{"compound": "gaseous Al(O2CH)", "system": "name: (formato)aluminium", "method": "ωB97M-V//ωB97X-D3(BJ)", "Al 3s character of the vertically ionized orbital [%]": 62, "O 2p character of the vertically ionized orbital [%]": 17, "Al 3p character of the vertically ionized orbital [%]": 15, "RMS radius of the vertically ionized orbital [Å]": 1.8}
{"compound": "amorphous ZrO2 on amorphous Al2O3", "system": "O atom (bonded to 1 Al at 1.82 Å and 2 Zr at 2.05 to 2.18 Å; 1.7 Å from the defect's centre; 1.3 Å into the amorphous ZrO2 from the interface) at an O vacancy (charge +1; spin moment 1 μB; 1.7 Å into the amorphous ZrO2 from the interface) in a stack", "method": "PBEsol ΔSCF on HSE06 geometries", "remark": "atoms' shifts narrowly missed their lab check; one small model of the interface; the mean of any spin-split line; includes a wider rearrangement of the stack; the carrier is trapped on other atoms nearby", "E_B − ⟨E_B⟩ for O 1s (average taken inside the amorphous ZrO2 without the defect) [eV]": 0.35}
{"compound": "β-Si3N4(0001) with 6.0 NH2 and 6.0 NH per nm²", "system": "reaction N-SiH2Cl* + NH3 → N-SiH2(NH2)* + HCl (co-reactant's ligand exchange; following N-H* + SiH2Cl2 → N-SiH2Cl* + HCl; the grafted Si is bonded to one NH of the surface), 1.50 nm² cell", "method": "RPBE//r2SCAN+rVV10", "remark": "r2SCAN+rVV10 missed its lab check on barriers", "activation energy from the adsorbed state [eV]": 0.59, "transition state energy with respect to the isolated reactants [eV]": 0.58, "E_b,rev from an intermediate state [eV]": 0.10, "overall energy barrier including desorption (largest rise from any state to a later one) [eV]": 0.73}
{"compound": "N on O's site in amorphous InGaZnO4 of low density (5.53 g/cm³)", "system": "mean over sites", "method": "HSE06", "remark": "a learned potential made the glass; not checked against measurements, and a related check on crystals missed; the sites that gave a value needn't be typical", "ΔE for filling V_O with ½N2 (q = 0 → -1, E_F = E_CBM, negative if favorable) [eV]": 0.54, "ΔE for filling V_O with ½N2 (q = +2 → -1, E_F = E_CBM, negative if favorable) [eV]": 0.16}
{"compound": "two-atom system of uncharged B and Ba in free space", "system": "lowest state found, positive when the dipole vector (− to +) points toward Ba", "method": "scalar-relativistic r2SCAN", "dipole moment μ at an interatomic distance of 0.15 Å [D]": 2.95, "dipole moment μ at an interatomic distance of 0.2 Å [D]": 2.82, "dipole moment μ at an interatomic distance of 0.25 Å [D]": 2.68, "dipole moment μ at an interatomic distance of 0.3 Å [D]": 2.51, "dipole moment μ at an interatomic distance of 0.35 Å [D]": 2.19, "dipole moment μ at an interatomic distance of 0.4 Å [D]": 2.22}
{"compound": "reaction AlH(hfac)* → Al(hfac)* + H* on Ir(111)", "system": "hfac: hexafluoroacetylacetonate", "method": "optB88-vdW//rev-vdW-DF2", "remark": "the same calculation in rev-vdW-DF2 missed its lab check; a bond is so stretched that an adsorbate may be little more than its pieces; the barrier may be far too high, as the path may not begin at the reactant's lowest pose", "E_a from the adsorbed reactant [eV]": 0.50}
{"compound": "CCCC(ads) → CCC(ads) + C(ads) on Si-terminated NbSi2(10-12)", "method": "RPBE//rev-vdW-DF2", "remark": "not checked against measurements; the surface itself rearranges", "ΔE_r (each adsorbed species calculated separately) [eV]": 0.48}
{"compound": "Ir_3 on clean α-MoO3(010)", "system": "most stable cluster geometry obtained, surface reaction not included", "method": "r2SCAN+rVV10", "remark": "this method missed its lab check; an atom lies within the surface", "single-atom removal energy, referenced to an isolated adatom on the surface [eV]": 0.66}
{"compound": "solution equilibrium [Sc(H2O)7]^3+ + C5H7O2^- <=> [Sc(C5H7O2)(H2O)5]^2+ + 2 H2O with water as the solvent", "system": "ligand, in any protonation state: acetylacetonate", "method": "LC-ωPBE-D3(BJ)/SMD//B3LYP-D4 with no outer waters", "remark": "the same calculation in ωB97M-V/SMD missed its lab check; the method's mean absolute error on like measurements is 8.8 log units", "decadic logarithm of the complexation constant at 25 °C": 21.9}
{"compound": "gaseous PtH(acac)2(NH2)", "system": "acac: acetylacetonate", "method": "ωB97X-D3(BJ)", "remark": "a species has a lower, rearranged form", "total dipole moment [D]": 2.64}
{"compound": "gas-phase dissociative electron attachment e⁻ + NbCl4(SMe) → NbCl4⁻ + SMe", "method": "B2GP-PLYP-D3(BJ)//ωB97X-D3(BJ)", "remark": "not checked against measurements", "0 K thermochemical limit for the reaction [eV]": -0.20}
{"compound": "gallium zinc oxide (amorphous, 1 Ga per 2 Zn)", "system": "O atom (bonded to 2 Ga and 2 Zn; 3.89 Å from the defect) at interstitial H (charge -1; as a hydroxyl; nearest metals Zn at 2.4 Å, Ga at 2.4 Å, Zn at 2.4 Å, Zn at 2.7 Å and Zn at 2.7 Å)", "method": "r2SCAN", "remark": "such values missed their lab check; a learned potential made the glass; metals trap two of the electrons, and in HSE06 such forms are almost never as stable as charge +1", "C_Q (e²qQ/h) of ¹⁷O [MHz]": 0.94, "asymmetry η_Q of the quadrupole coupling tensor": 0.15}
{"compound": "wurtzite Al0.75Sc0.25N alloyed with In at 12.5% of the cation sites", "system": "0 GPa, Al30Sc12In6N48 quasirandom supercell, single configuration, one polar domain", "method": "HSE06", "remark": "not checked against measurements", "stress-form piezoelectric constant (e33) [C/m2]": 2.01, "stress-form piezoelectric constant (e31) [C/m2]": -0.67, "stress-form piezoelectric constant (e15) [C/m2]": -0.30, "clamped-film piezoelectric coefficient e31,f [C/m2]": -1.68}
{"compound": "pristine Ru(0001)", "system": "reaction HfCp2Cl2 → Hf(C5H5)2Cl* + Cl* (HfCp2Cl2 = dichlorobis(cyclopentadienyl)hafnium) at a full inhibitor layer of acetic acid (bound by AcOH → C2H3O2* + ½ H2; 7.6 per nm²), less one molecule per cell,, 1.57 nm² surface unit cell, gas-phase pressure of 10 Pa", "method": "transition-state theory on r2SCAN+rVV10", "remark": "not checked against measurements; a product has no bond to the surface, and might desorb; an unconfirmed saddle; with estimated vibrations", "log10 of the rate constant of the reverse reaction in s⁻¹ at 250 °C": -1.6}
{"compound": "gas-phase reaction e + AsClBr → AsBr + Cl⁺ + 2e", "method": "r2SCAN-D4//ωB97X-D3(BJ)", "remark": "not checked against measurements", "0 K thermochemical limit for the reaction [eV]": 16.24}
{"compound": "bare C54-TiSi2(001)", "system": "Cl atom (bonded to Hf) of intact adsorbed HfCl4, coverage 0.64 per nm²", "method": "PBEsol ΔSCF on r2SCAN+rVV10 geometries", "remark": "its lab check passed, but had no case like this; the thin slab distorts; the surface is metastable, as it has a lower form; partly dissociated, with a bond stretched by over 18%", "BE(Cl 2p3/2) relative to the Fermi edge with single-line experimental calibration [eV]": 198.48}
{"compound": "hydroxylated (0001) surface of α-Al2O3 with a bridging OH density of 15.3 nm⁻²", "system": "reaction O-H* + O-MoF5* → (O)2MoF4* + HF (later ligand exchange; following O-H* + MoF6 → O-MoF5* + HF; the grafted Mo is bonded to one O of the surface), surface cell area 1.37 nm²", "method": "r2SCAN+rVV10", "remark": "not checked against measurements", "reaction energy to the separated products [eV]": 1.13, "reaction energy to the separated products at the best site found [eV]": 0.56, "reaction energy to the adsorbed products, before desorption [eV]": 0.44, "E_des of the gaseous product [eV]": 0.70}
{"compound": "zincblende SiGe", "space_group": "F-43m", "system": "W interstitial defect (W(i)), ordered alloy, total magnetic moment 1 μB for q = +1 and 0 μB for q = 0", "method": "r2SCAN", "remark": "from an extrapolated curve; such barriers missed their lab check, and real ones can be far lower", "Marcus-theory energy barrier to electron capture, initial charge +1 [eV]": 1.17, "hole capture barrier E_b (classical, CCD, initial charge state q = 0) [eV]": 0.00, "hole capture barrier from Marcus theory (initial charge state 0) [eV]": 0.00}
{"compound": "RhAl", "space_group": "Pm-3m", "system": "B trapped at a vacancy of Al, B next to 4 Rh and 1 Al, including the vacancy's formation, B taken from B2H6 with release of H2, removed Al referred to the pure element", "method": "r2SCAN+rVV10 on rescaled r2SCAN geometries", "remark": "not checked against measurements", "solution energy without ZPE correction [eV]": 3.28, "impurity solution energy after r2SCAN zero-point correction [eV]": 2.90}
{"compound": "C11b WSi2(110) / 4 atomic planes of rock-salt TiN(001) / C11b WSi2(110) junction", "system": "stack listed bottom to top, 6:12:6 surface unit cells, maximum strain 2.3%, twist between close-packed rows of successive crystals 3° then 3°", "method": "r2SCAN + Landauer transport", "remark": "this method missed its lab check on sharp joins of pure metals; an idealized interface; sensitive to the cell, as the crystal has few channels", "resistance-area product [fΩ m²]": 9.68, "electron reflection coefficient R (mean) [%]": 55.9, "Landauer conductance per unit area [×10¹⁵ S/m²]": 0.05771}
{"compound": "bare Cu(111) surface", "system": "F atom (in F3Ge; bonded to Ge) of reacted GeF4 (split into F3Ge (on Cu) and F (on Cu)), θ = 1.14 nm⁻²", "method": "r2SCAN+rVV10", "remark": "other products may be lower", "interatomic distance between bonded F and Ge atoms [Å]": 1.72, "height z (z = 0 at the top heavy atom of the adsorbate-free surface) [Å]": 3.8}
{"compound": "WSi2", "space_group": "I4/mmm", "system": "freestanding [001]-oriented nanowire, 0.77 nm in diameter,, 27 atoms per unit cell, composition W9Si18", "method": "r2SCAN", "fraction of bulk bonds broken in the ideal cut (bond cutoff 3.13 Å) [%]": 27, "fraction of atoms with CN < CN_bulk in the ideal bulk-truncated structure [%]": 89}
{"compound": "amorphous mixed oxide of indium, gallium and zinc in the atomic proportions 1:2:1", "system": "O atom (neighbours Ga at 1.90 Å (which has 4 O), Zn at 1.90 Å (4 O), In at 2.10 Å (6 O), In at 2.47 Å (6 O)), no defects, quench #3", "method": "r2SCAN", "remark": "not checked against measurements; a learned potential made the glass", "initial-state O 1s core-level shift (CLS) from the mean O binding energy in the defect-free film [eV]": -0.12}
{"compound": "quartz (SiO2)", "space_group": "P3_221", "system": "C interstitial defect (C(i)), charge -2, C1 symmetry, atom: the defect's C, with 1 O and 2 Si as neighbours", "method": "r2SCAN", "largest principal self-force constant with all other atoms frozen [eV/Å²]": 45.6, "on-site force constant along the intermediate principal axis (all other atoms fixed) [eV/Å²]": 32.0, "minimum principal value of the onsite force-constant tensor Φ_ii (all other atoms clamped) [eV/Å²]": 6.26}